First-principles data

At the r²SCAN with the gap of HSE06, with independent particles level, orthorhombic AlBa2Te5Y (Cmc21) shows a maximum principal long-wavelength index of refraction of 2.62 and a WDD single-effective-oscillator energy Eo of 4.7 eV. At the r²SCAN with the gap of HSE06, with independent particles level, Zn3MoN4 (Pmn21) shows a maximum principal long-wavelength index of refraction of 2.63 and a WDD single-effective-oscillator energy Eo of 6.1 eV. At the r²SCAN with the gap of HSE06, with independent particles level, monoclinic GeSc2Te4 (C2/m) shows a maximum principal long-wavelength index of refraction of 3.74 and a WDD single-effective-oscillator energy Eo of 2.8 eV. At the r²SCAN with the gap of HSE06, with independent particles level, rhombohedral ordered LiTa0.5Nb0.5O3 (R3) shows a maximum principal long-wavelength index of refraction of 2.14 and a WDD single-effective-oscillator energy Eo of 8.4 eV. According to r²SCAN with the gap of HSE06, with independent particles, Sr4In2O7 (P21/c) has a maximum principal long-wavelength index of refraction of 1.91 and a WDD single-effective-oscillator energy Eo of 8.2 eV. At the r²SCAN with the gap of HSE06, with independent particles level, K2Ca2Si2O7 (P-31m) shows a maximum principal long-wavelength index of refraction of 1.66 and a WDD single-effective-oscillator energy Eo of 12.8 eV. According to r²SCAN with the gap of G0W0@r²SCAN, with independent particles, orthorhombic strontium hafnate (Pnma) (gap: G0W0) has a maximum principal long-wavelength index of refraction of 1.92 and a WDD single-effective-oscillator energy Eo of 11.4 eV. At the r²SCAN with the gap of HSE06, with independent particles level, trigonal Ge4O9Sr (P321) shows a maximum principal long-wavelength index of refraction of 1.76 and a WDD single-effective-oscillator energy Eo of 11.4 eV. According to r²SCAN with the gap of HSE06, with independent particles, orthorhombic LaO11Sr2Ta3 (Immm) has a maximum principal long-wavelength index of refraction of 2.03 and a WDD single-effective-oscillator energy Eo of 9.0 eV. At the r²SCAN with the gap of HSE06, with independent particles level, monoclinic KLa2NbO6 (C2/m) shows a maximum principal long-wavelength index of refraction of 1.97 and a WDD single-effective-oscillator energy Eo of 9.6 eV. According to r²SCAN with the gap of HSE06, with independent particles, cubic InO6Y3 (Ia-3) has a maximum principal long-wavelength index of refraction of 1.91 and a WDD single-effective-oscillator energy Eo of 9.8 eV. At the r²SCAN+rVV10 with the gap of HSE06, with independent particles level, rhombohedral N2NaTa (R-3m) shows a maximum principal long-wavelength index of refraction of 2.90 and a WDD single-effective-oscillator energy Eo of 5.0 eV. At the r²SCAN with the gap of G0W0@r²SCAN, with independent particles level, orthorhombic CaNb2O4 (Pbcm) (gap: G0W0) shows a maximum principal long-wavelength index of refraction of 2.95 and a WDD single-effective-oscillator energy Eo of 4.5 eV. According to r²SCAN with the gap of HSE06, with independent particles, brizziite (sodium antimonate) has a maximum principal long-wavelength index of refraction of 1.76 and a WDD single-effective-oscillator energy Eo of 10.8 eV. According to r²SCAN with the gap of HSE06, with independent particles, Mg3ZnO4 (Pm-3m) has a maximum principal long-wavelength index of refraction of 1.79 and a WDD single-effective-oscillator energy Eo of 11.3 eV. At the r²SCAN with the gap of HSE06, with independent particles level, Zn2GeO4 (R-3) shows a maximum principal long-wavelength index of refraction of 1.76 and a WDD single-effective-oscillator energy Eo of 9.7 eV.